Computed values

| formula | space group | functional | result |
|---|---|---|---|
| Fe₂MoAl (110) | Fm3̄m, cubic | DFT (r2SCAN) | work function 4.7 eV |
| MoB2O6 | Cm | DFT (r2SCAN) | volumetric mass density 3.08 g cm⁻³; E_compound − E_competing phases 46 meV per atom; cohesive energy (E_coh) 6.18 eV per atom |
| SnIrTeSe₆ | P2/m, monoclinic | r2SCAN+rVV10 | formation energy per atom -0.3 eV per atom |
| V2Se | P4/nmm | r2SCAN+rVV10 | volume 16 Å³ per atom |